crystal  space group  system  functional  magnetic moment of Mn (in the lowest state) [μB]
V2AlC  P63/mmc  Mn migration by the vacancy mechanism, on Al's site, paired with a vacancy of Al  optB86b-vdW on r2SCAN geometries  2.91